{"formula": "uncovered (110) face of tungsten", "case": "surface W atom (bonded to 10 W, and to 3 C of the adsorbate; 0.1 Å above the adsorbate-free surface's top heavy atom) beside reacted PhSH (split into C6H5S (on W) and H (on W)), at a coverage of 0.88/nm²", "xc": "r2SCAN on r2SCAN+rVV10 geometries", "remark": "other products may be lower", "ground-state Bader charge of W [e]": 0.32, "QTAIM charge of W in the presence of the core hole, including the hole's charge [e]": -0.28}